First-principles data

Crystal; Symmetry; Theory; Remark; Formation energy [eV/atom]; measured
Sb2O5 (diantimony pentoxide); C2/c; r2SCAN meta-GGA; -; -1.4; formation enthalpy -230 kcal/mol, or -1.425 eV/atom (291 K)
NbVCl6; I4/mmm; GGA-PBEsol; not the ground state; -1.1; -
ordered SrAgSi0.5Ge0.5; P4mm; rSCAN; doubtful: it includes the strain energy of another functional's geometry; -0.3; -
NaLiMgTe2; I-4m2; GGA-PBEsol; -; -0.9; -
Sc6Co3NiZn2; I4mm; GGA-PBEsol; -; -0.4; -
HfZrN; Cmmm; r2SCAN+SOC; -; -1.4; -
TaNi6Cu; P-6m2; HSE06 hybrid DFT; doubtful: it includes the strain energy of another functional's geometry; 0.0; -
CoAg5; Cmmm; vdW-DF-cx; "not the ground state; doubtful: it includes the strain energy of another functional's geometry"; 0.3; -